{"compound": "dhcp Pd", "space_group": "P6₃/mmc, No. 194", "method": "RPA@r2SCAN", "energy relative to the fcc structure [meV/atom]": 22.98}